bare Al(111) surface, ordered monolayer of the phosphonic acid C6H7O3P (R-PO(OH)2 → RPO3* + H2, R = phenyl), 4.84 molecules per nm², 2 per cell; optB88-vdW on rev-vdW-DF2 geometries (remark: not checked against measurements; a thicker slab binds a little more weakly; the molecules pull a cation off the surface, and may etch it); reaction energy per molecule relative to the uncoated surface and gas-phase molecules (negative = favorable): -4.80 eV